DFT results

## H-terminated Si(001)-(2×1) except at the reaction site, reaction SiH3CH3(g) → SiH2CH3* + H* (dissociative adsorption) at neighbouring atoms of two dimers in one row (bare Si and bare Si), 2.36 nm² cell
rev-vdW-DF2//r2SCAN+rVV10 results
remark: not checked against measurements
binding energy before reaction (negative if bound): -0.48 eV
reaction energy with the separated reactants as the zero of energy, to the product: -2.47 eV

## α-cristobalite SiO$_{2}$(101) with a single-silanol surface concentration of 4.9 × 10¹⁴ cm⁻², reaction O-SiH2(NEt2)* + NH2 → O-SiH(NEt2)* + NH3 (hydrogen abstraction by a radical; following O-H* + SiH2(NEt2)2 → O-SiH2(NEt2)* + HNEt2; the grafted Si is bonded to one O of the surface), 1.63 nm² cell
HSE06-D3(BJ)//r2SCAN+rVV10 with a ωB97M-V cluster correction results
remark: not checked against measurements; no other adsorption site was searched
initial-state adsorption energy ΔE$_{ads}$ (negative if energetically favourable): -0.38 eV

## (100)-(2×1) Si$_{0.5}$Ge$_{0.5}$ with one F on each dimer atom, etch step (*Si)GeF3 + F2(g) → *SiF + GeF4(g) (F2 breaking the last Ge-Si back bond; once the site has reacted with 2 F2), at a site where one Ge atom starts bonded to F at 1.70, F at 1.74, F at 1.75, Si at 2.38 Å, 1.22 nm² cell
RPBE//r2SCAN+rVV10 results
remark: not checked against measurements; one random arrangement of the alloy
initial-state adsorption energy E$_{ads}$ (negative values indicate binding): 0.07 eV
ΔE$_{rxn}$ (separated reactants → separated products): -6.62 eV

## β-Si3N4(0001) with 6.0 NH2 and 6.0 NH per nm², etch step (*N)Si(OH)3 + HCOOH(g) → *NH + Si(OCHO)(OH)3(g) (HCOOH breaking the last Si-N back bond; once the site has reacted with 2 H2O), 1.50 nm² cell
ωB97M-V//r2SCAN+rVV10 results
remark: not checked against measurements
initial-state adsorption energy E$_{ads}$ (negative values indicate binding): -0.82 eV
ΔE$_{rxn}$ (separated reactants → separated products): 0.04 eV
E(adsorbed products) − E(separated reactants): -1.15 eV
desorption energy of the product molecule: 1.19 eV